First-principles data

According to DFT (r2SCAN), the (100) ordered K0.625Na0.375Ta0.625Nb0.375O3 surface [P1] (remark: may be polar) has a surface energy of 1.23 J/m2. At the r2SCAN+U level, VMg30CaO32 [P4/mmm] shows a free path beyond which half of the heat is carried at 300 K by the Boltzmann equation in r2SCAN+U of 169.1 nm and a share of the heat-carrying phonons' scattering that is by four-phonon collisions at 300 K by the Boltzmann equation in r2SCAN+U of 3.4 %. According to DFT (r2SCAN), Al8MgCa3 [R3m] has a volume of 20.5 Å³/atom. According to DFT (r2SCAN), lanthanum orthoantimonate [P2_1/c] has a magnetic moment of 0.00 μB/atom.